First-principles data

r2SCAN run on Bi1 K3 O9 Ta2 (P-3m1, no. 164) finished: mean K Bader volume = 16.0 Å³, mean Bi Bader volume = 11.9 Å³, mean Ta Bader volume = 9.0 Å³, mean O Bader volume = 13.4 Å³
r2SCAN+rVV10 run on Ge1 P1 (Cmc21, no. 36) finished: mean Ge Bader volume = 17.4 Å³, mean P Bader volume = 26.6 Å³
r2SCAN run on Ca2 Ga1 In2 (C2/m, no. 12) finished: mean Ca Bader volume = 16.0 Å³, mean In Bader volume = 36.9 Å³, mean Ga Bader volume = 28.1 Å³
r2SCAN run on B14 Ni1 Y4 (P4/mnc, no. 128) finished: mean Y Bader volume = 13.2 Å³, mean Ni Bader volume = 10.6 Å³, mean B Bader volume = 9.5 Å³